Formula	Symmetry	System	Method	Remark	Energy of formation [eV]
ordered WSe1.5Te0.5	No. 156	neutral antisite selenium on the tungsten sublattice (next to 6 Se), 24-atom supercell, referenced to the pure elements	DFT-LDA	doubtful: it includes the strain energy of another functional's geometry	4.5
BaSrTi2O6	I4mm	neutral O vacancy (6-fold site), 40-atom cell, from the pure elements	DFT (PBE)	-	5.1
ordered Si1.5Ge1.5N4	No. 146	neutral nitrogen monovacancy (next to 2 Ge and 1 Si), 28-atom supercell, referenced to the pure elements	PBE+D3(BJ)	doubtful: it includes the strain energy of another functional's geometry	3.3
TiNbC2	No. 166	neutral carbon monovacancy, 28-atom supercell, referenced to the pure elements	DFT (PBE)	doubtful: it includes the strain energy of another functional's geometry	0.2